Calculated properties

- K5CuSbAs (R3m): PBEsol bulk modulus 18 GPa
- alpha-VIr (Cmmm), -2.4% uniaxial strain along [010]: PET-OMat-S (machine-learned potential) (remark: without LO-TO splitting) highest zone-center phonon frequency 306 cm-1